First-principles data

At the PBEsol+DMFT level, Mn2CrPd6 (Fmmm) shows a long-time d-shell moment in the paramagnet (maximum over sites) of 4.080 Bohr magnetons and a highest instantaneous on-site magnetic moment of the d electrons of 4.206 Bohr magnetons.
At the r2SCAN+SOC level, Sr4Au3Sb (I4/mmm) (+2% biaxial strain parallel to (001)) shows a D(E) averaged from about 0.2 eV below to about 0.2 eV above EF of 0.464 states/eV per atom, an E_strain of 5.685 meV/atom and a mean in-plane stress σ∥ (positive = tensile) of 1.580 GPa.
At the vdW-DF3-opt1 level, Pt2Ge3 (P-3m1) shows a D(E) averaged from about 0.2 eV below to about 0.2 eV above EF of 0.472 states/eV per atom.
According to r2SCAN+rVV10+SOC, Ta3PbC (Cmcm) has an atomic volume of 16.7 Å3/atom.
At the DFT-PBEsol level, SnMn2SeS2 (C2/m) (remark: not the ground state) shows a net magnetic moment μ of 0.80 μ_B/atom.
According to PET-OMat-S (machine-learned potential), RbRuS2 (C2/c) has a Hill-averaged shear modulus GH of 11.52 GPa, an E_VRH of 29.45 GPa, a ν_VRH of 0.278, an aggregate compressional wave velocity VP of 3.149 km s⁻¹, a polycrystalline transverse sound velocity of 1.745 km s⁻¹ and a Debye temperature derived from elastic moduli of 191.7 K.
According to DFT-r2SCAN, MgIn2Te4 (Ama2) has a bulk modulus of 25 GPa.
At the DFT-r2SCAN level, cubic lanthanum aluminate shows a lowest zone-center optical phonon frequency (negative if imaginary) of 157.0 cm-1.
According to MACE-MPA-0 (machine-learned potential), TaPt2Ni (Pmmn) has a Hill-averaged shear modulus GH of 92.79 GPa, an E_VRH of 248.6 GPa, a ν_VRH of 0.340, an aggregate compressional wave velocity VP of 4.640 km s⁻¹, a polycrystalline transverse sound velocity of 2.287 km s⁻¹ and a Debye temperature derived from elastic moduli of 311.8 K.
At the DFT-HSE06 level, Ga4N3P (R3m) (at 8 GPa) shows a D(E) averaged from about 0.2 eV below to about 0.2 eV above EF of 0.032 states/eV per atom.
At the DFT-PBEsol level, Mn3Sn2 (Pnma) (-0.75% biaxial strain parallel to (001)) shows an atomic volume of 15.6 Å3/atom.
At the DFT-r2SCAN level, Cs2NaNbOF5 (I4mm) shows a formation enthalpy of -3.06 eV per atom.